We ran ωB97X-D3(BJ) on the transition state of the gas-phase reaction WCl5 + Si(OOH)(OSiH3)3 → W(OOSi(OSiH3)3)Cl4 + HCl (doublet path; second reactant: a molecular model of a hydroperoxide; surface modeled: silica) and found that its breaking W–Cl bond length is 2.62 Å, its Mayer bond order of the breaking W–Cl bond is 0.51, its breaking H–O bond length is 1.36 Å, its Mayer bond order of the breaking H–O bond is 0.26, its distance between the W and O atoms of the bond being made is 2.04 Å and its W–O Mayer bond order (forming bond) is 0.68.

When the saddle point of the gas-phase WCl5 + SiH(OSiH3)3 → WHCl4 + SiCl(OSiH3)3 reaction (doublet path; second reactant: a molecular model of a hydride; surface modeled: silica) is calculated with ωB97X-D3(BJ), the breaking W–Cl bond length is 2.50 Å, the Mayer bond order of the breaking W–Cl bond is 0.51, the breaking Si–H bond length is 1.77 Å, the Mayer bond order of the breaking Si–H bond is 0.27, the distance between the W and H atoms of the bond being made is 1.74 Å and the W–H Mayer bond order (forming bond) is 0.62.

When the gas-phase silylation TS for WCl5 + Si2H6 → W(SiH3)Cl4 + SiH3Cl (S = 1/2 pathway) is calculated with ωB97X-D3(BJ), the breaking W–Cl bond length is 2.57 Å, the Mayer bond order of the breaking W–Cl bond is 0.50, the d(Si–Si) of the breaking bond is 2.53 Å, the Mayer BO (Si-Si, breaking) is 0.60, the distance between the W and Si atoms of the bond being made is 2.59 Å and the W–Si Mayer bond order (forming bond) is 0.69.

We ran ωB97X-D3(BJ) on the vapor-phase ligand metathesis of WCl6 with SiH(CH3)3 giving WHCl5 and SiCl(CH3)3 and found that its first reactant's reacting W–Cl bond length is 2.27 Å, its Mayer bond order in reactant 1 of the W–Cl bond involved in the reaction is 1.17, its q(W) (Hirshfeld, reactant 1) is 0.57 e, its second reactant's reacting Si–H bond length is 1.49 Å, its Mayer bond order of the reacting Si-H bond in the second reactant is 0.94 and its Hirshfeld (stockholder) charge of silicon in the second reactant is 0.36 e.

We ran ωB97X-D3(BJ) on WCl5 + SiCl2 → W(SiCl3)Cl4 (insertion, gas phase) and found that its W–Cl distance in the product (broken bond) is 4.01 Å, its Mayer bond order (MBO) of the cleaved W–Cl bond in the product is 0.03, its r_W–Si (new bond, product geometry) is 2.49 Å, its MBO of the newly formed W–Si bond in the product is 0.86, its r_Si–Cl (new bond, product geometry) is 2.02 Å and its MBO of the newly formed Si–Cl bond in the product is 1.27.

We ran ωB97X-D3(BJ) on gaseous WCl2Br (name: bromodichlorotungsten) and found that its center–ligand internuclear distance R(W–Cl) is 2.247 Å, its W-Br internuclear distance is 2.388 Å, its ∠Br–W–Cl is 120 ° and its θ_Cl-W-Cl is 120 °.

We ran ωB97X-D3(BJ) on the complex of WCl5 with CH3Cl produced in the gas-phase abstraction reaction between WCl6 and CH3 (spin multiplicity 2) and found that its W–Cl distance (bond broken in the reaction) is 2.67 Å, its W-Cl MBO (bond broken on reaction) is 0.37, its C–Cl distance (bond formed in the reaction) is 1.78 Å and its bond order (Mayer) of the C–Cl bond formed on going from reactants to products is 0.91.

We ran ωB97X-D3(BJ) on the reactant complex of the gas-phase ligand exchange WCl6 + AlH3 → WHCl5 + AlH2Cl (singlet) and found that its W–Cl distance (bond broken in the reaction) is 2.40 Å, its W-Cl MBO (bond broken on reaction) is 0.80, its Al–H distance (bond broken in the reaction) is 1.60 Å, its Al-H MBO (bond broken on reaction) is 0.94, its W–H distance (bond formed in the reaction) is 3.87 Å and its bond order (Mayer) of the W–H bond formed on going from reactants to products is 0.00.

When gaseous WClBr3 (name: tribromochlorotungsten) is calculated with ωB97X-D3(BJ), the W-Cl internuclear distance is 2.240 Å, the center–ligand internuclear distance R(W–Br) is 2.380 Å, the θ_Br-W-Br is 109 ° and the ∠Br–W–Cl is 110 °.

When the metathesis reaction WCl5(g) + SiH3N(CH3)2(g) → W(N(CH3)2)Cl4(g) + SiH3Cl(g) is calculated with ωB97X-D3(BJ), the first reactant's reacting W–Cl bond length is 2.30 Å, the Mayer bond order in reactant 1 of the W–Cl bond involved in the reaction is 1.10, the q(W) (Hirshfeld, reactant 1) is 0.51 e, the second reactant's reacting Si–N bond length is 1.72 Å, the Mayer bond order of the reacting Si-N bond in the second reactant is 1.11 and the Hirshfeld (stockholder) charge of silicon in the second reactant is 0.34 e.

When the product complex of the gas-phase abstraction WO2Cl2 + SiH3 → WO2Cl + SiH3Cl (doublet) is calculated with ωB97X-D3(BJ), the W–Cl distance (bond broken in the reaction) is 2.52 Å, the W-Cl MBO (bond broken on reaction) is 0.43, the Si–Cl distance (bond formed in the reaction) is 2.14 Å and the bond order (Mayer) of the Si–Cl bond formed on going from reactants to products is 0.86.

We ran ωB97X-D3(BJ) on gaseous WCl(NH2)⁻ (quartet, anion of: amidochlorotungsten) and found that its W-Cl internuclear distance is 2.383 Å, its W-N internuclear distance is 1.974 Å and its ∠Cl–W–N is 180 °.

We ran ωB97X-D3(BJ) on the product complex of the vapor-phase ligand redistribution WCl5 + AlI3 → WCl4I + AlClI2 (spin multiplicity 2) and found that its W–Cl distance (bond broken in the reaction) is 2.52 Å, its W-Cl MBO (bond broken on reaction) is 0.53, its Al–I distance (bond broken in the reaction) is 5.46 Å, its Al-I MBO (bond broken on reaction) is 0.00, its W–I distance (bond formed in the reaction) is 2.56 Å and its bond order (Mayer) of the W–I bond formed on going from reactants to products is 1.33.

We ran ωB97X-D3(BJ) on the product complex of the vapor-phase ligand redistribution WCl6 + Al(C2H5)3 → W(C2H5)Cl5 + Al(C2H5)2Cl (in the singlet electronic state) and found that its W–Cl distance (bond broken in the reaction) is 4.56 Å, its W-Cl MBO (bond broken on reaction) is 0.00, its Al–C distance (bond broken in the reaction) is 3.47 Å, its Al-C MBO (bond broken on reaction) is 0.00, its W–C distance (bond formed in the reaction) is 2.14 Å and its bond order (Mayer) of the W–C bond formed on going from reactants to products is 1.00.

We ran ωB97X-D3(BJ) on gaseous WCl(NH2) (name: amidochlorotungsten) (remark: a ground state's spin is unsure) and found that its W-Cl internuclear distance is 2.310 Å, its W-N internuclear distance is 1.942 Å and its ∠Cl–W–N is 143 °.

When the prereaction complex for the ligand exchange WOCl4(g) + BH3(g) → WH(O)Cl3(g) + BH2Cl(g) (in the singlet electronic state) is calculated with ωB97X-D3(BJ), the W–Cl distance (bond broken in the reaction) is 2.27 Å, the W-Cl MBO (bond broken on reaction) is 1.19, the B–H distance (bond broken in the reaction) is 1.34 Å, the B-H MBO (bond broken on reaction) is 0.48, the W–H distance (bond formed in the reaction) is 1.90 Å and the bond order (Mayer) of the W–H bond formed on going from reactants to products is 0.45.

When the gas-phase reaction WCl5 + HOSiH2OSiH2OH → W(OSiH2OSiH2OH)Cl4 + HCl (second reactant: a molecular model of a pair of neighbouring silanols; surface modeled: silica) is calculated with ωB97X-D3(BJ), the first reactant's reacting W–Cl bond length is 2.30 Å, the Mayer bond order in reactant 1 of the W–Cl bond involved in the reaction is 1.10, the q(W) (Hirshfeld, reactant 1) is 0.51 e, the second reactant's reacting H–O bond length is 0.97 Å and the Mayer bond order of the reacting H-O bond in the second reactant is 0.93.

When the gas-phase abstraction WOCl4 + CH3 → WOCl3 + CH3Cl is calculated with ωB97X-D3(BJ), the first reactant's reacting W–Cl bond length is 2.28 Å, the Mayer bond order in reactant 1 of the W–Cl bond involved in the reaction is 1.10 and the q(W) (Hirshfeld, reactant 1) is 0.69 e.

We ran PBE0-D3(BJ) on gaseous WCl3 and found that its W-L bond length (L bound through Cl) is 2.238 Å, its IAO charge on the central W is 0.95 e and its net atomic charge of the central tungsten atom by Bader partitioning is 1.61 e.

We ran ωB97X-V on the product complex of the vapor-phase ligand redistribution WCl5 + AlH3 → WHCl4 + AlH2Cl (spin multiplicity 2) and found that its W–Cl distance (bond broken in the reaction) is 4.30 Å, its W-Cl MBO (bond broken on reaction) is 0.00, its Al–H distance (bond broken in the reaction) is 2.67 Å, its Al-H MBO (bond broken on reaction) is 0.03, its W–H distance (bond formed in the reaction) is 1.68 Å and its bond order (Mayer) of the W–H bond formed on going from reactants to products is 0.90.

We ran PBE0-D3(BJ) on gaseous WCl2 (remark: a ground state's spin is unsure) and found that its W-L bond length (L bound through Cl) is 2.256 Å, its IAO charge on the central W is 0.75 e and its net atomic charge of the central tungsten atom by Bader partitioning is 1.17 e.

We ran ωB97X-D3(BJ) on the reactant complex of the gas-phase reaction WCl5 + SiF(OH)(OSiH3)2 → W(OSiF(OSiH3)2)Cl4 + HCl (doublet; second reactant: a molecular model of a silanol beside a fluoride; surface modeled: silica) and found that its W–Cl distance (bond broken in the reaction) is 2.31 Å, its W-Cl MBO (bond broken on reaction) is 1.06, its H–O distance (bond broken in the reaction) is 0.97 Å, its H-O MBO (bond broken on reaction) is 0.89, its W–O distance (bond formed in the reaction) is 2.20 Å and its bond order (Mayer) of the W–O bond formed on going from reactants to products is 0.37.

We ran PBE0-D3(BJ) on gaseous WO2Cl and found that its bond length between the central W atom and the ligand Cl atom is 2.26 Å, its bond length between the central W atom and the ligand O atom is 1.692 Å, its intrinsic atomic orbital (IAO) charge on the central W is 1.50 e and its Q_Bader(W), central atom is 2.32 e.

We ran ωB97X-D3(BJ) on the gas-phase ligand exchange WCl6 + SiH2Cl2 → WHCl5 + SiHCl3 and found that its first reactant's reacting W–Cl bond length is 2.27 Å, its Mayer bond order in reactant 1 of the W–Cl bond involved in the reaction is 1.17, its q(W) (Hirshfeld, reactant 1) is 0.57 e, its second reactant's reacting Si–H bond length is 1.47 Å, its Mayer bond order of the reacting Si-H bond in the second reactant is 0.94 and its Hirshfeld (stockholder) charge of silicon in the second reactant is 0.35 e.